Simulation summary

## LuZn2In in Fm-3m
LDA results
lowest optical phonon at the zone centre (negative if imaginary): 118.6 cm⁻¹

## Fr4ZnP2 in R-3m
PET-MAD-S 1.6+D3(BJ) (machine-learned potential) results
lowest optical phonon at the zone centre (negative if imaginary): 32.08 cm⁻¹

## Hf2Si2SeS in P4mm
PBEsol results
lowest optical phonon at the zone centre (negative if imaginary): 98.25 cm⁻¹

## SrZrPd2 in P4/mmm, under biaxial strain of -1.5% in the (001) plane
HSE06 results
lowest optical phonon at the zone centre (negative if imaginary): 63.20 cm⁻¹

## 2H-TaS2, under biaxial strain of -3% in the (0001) plane
r2SCAN+D3(BJ) results
lowest optical phonon at the zone centre (negative if imaginary): 26.39 cm⁻¹

## SrCaPt2Ge6 in Amm2
PET-OMat-S (machine-learned potential) results
lowest optical phonon at the zone centre (negative if imaginary): 67.46 cm⁻¹

## GaPSSe3 in P1, +1.5% biaxial strain in the (001) plane
PBEsol results
lowest optical phonon at the zone centre (negative if imaginary): 52.66 cm⁻¹
mean electronic relative permittivity: 7.259
long-wavelength refractive index (mean over directions): 2.694

## NbWSSe3 in P3m1, at 4 GPa
GFN1-xTB (tight binding) results
lowest optical phonon at the zone centre (negative if imaginary): 29.27 cm⁻¹

## VPSe in Immm, on the lattice of NbPSe
r²SCAN results
remark: doubtful
lowest optical phonon at the zone centre (negative if imaginary): -75.27 cm⁻¹

## Ba2LaRuO6 in P-1, P = 4 GPa
HSE06 results
remark: not the ground state
lowest optical phonon at the zone centre (negative if imaginary): 51.61 cm⁻¹

## BaPdGa in P-6m2
HISS results
lowest optical phonon at the zone centre (negative if imaginary): 74.37 cm⁻¹

## Li2SnS3 in Imm2
PET-MAD-S 1.6 (machine-learned potential) results
lowest optical phonon at the zone centre (negative if imaginary): 90.67 cm⁻¹
mean lattice thermal conductivity at 300 K: 9.439 W/(m K)
mean lattice thermal conductivity at 300 K with a single isotope of each element: 9.788 W/(m K)

## Ag2WTe4 in I-42m
rev-vdW-DF2 results
lowest optical phonon at the zone centre (negative if imaginary): 35.69 cm⁻¹

## FeSi2 in Fm-3m, under biaxial strain of -1% in the (111) plane
HSE06 results
lowest optical phonon at the zone centre (negative if imaginary): 293.2 cm⁻¹

## ZnS in P63mc
r²SCAN results
lowest optical phonon at the zone centre (negative if imaginary): 17.91 cm⁻¹
mean electronic relative permittivity: 5.427
long-wavelength refractive index (mean over directions): 2.330
birefringence (extraordinary less ordinary index): 0.002
experiment: ZnS (cubic, F-43m): refractive index 2.4 (at 632 nm, 298 K); ZnS (phase not stated): electronic permittivity 5.07 (300 K); ZnS (wurtzite, P63mc): size of the birefringence 0.004 (single crystal, at 1400 nm)

## TlAlPAs in R3m
PBEsol results
lowest optical phonon at the zone centre (negative if imaginary): 31.25 cm⁻¹

## BaIrSiO6 in P312, -1% [11-20] uniaxial strain
PBEsol results
remark: doubtful
lowest optical phonon at the zone centre (negative if imaginary): 83.00 cm⁻¹

## PtAgZn2 in Fm-3m
HSE06 results
lowest optical phonon at the zone centre (negative if imaginary): 100.1 cm⁻¹

## Sc2AuIn in P4/mmm, P = 1 GPa
HSE03 results
lowest optical phonon at the zone centre (negative if imaginary): 70.50 cm⁻¹

## WV2SiC4 in P3m1
r²SCAN results
lowest optical phonon at the zone centre (negative if imaginary): 88.00 cm⁻¹

## ordered Sn0.125Ge0.125Si0.75 in P-42m
r²SCAN results
lowest optical phonon at the zone centre (negative if imaginary): 92.61 cm⁻¹

## Zr2TiNi in P4/mmm
SOGGA results
lowest optical phonon at the zone centre (negative if imaginary): 115.9 cm⁻¹

## MnPtCu2 in I4/mmm, +4.5% uniaxial strain along [110], other dimensions held
PBEsol results
lowest optical phonon at the zone centre (negative if imaginary): 141.2 cm⁻¹

## MgHgZnCdTe4 in Cm, -3% biaxial strain in the (010) plane
GAM results
lowest optical phonon at the zone centre (negative if imaginary): 23.09 cm⁻¹